Computed values

Calculations on hexagonal Mn<sub>3</sub>Ge with r2SCAN meta-GGA yield a growth of the moments for 1% more volume of 1.19 %.

With r2SCAN meta-GGA, we obtain for KO2 in Immm a growth of the moments for 1% more volume of 0.05 %.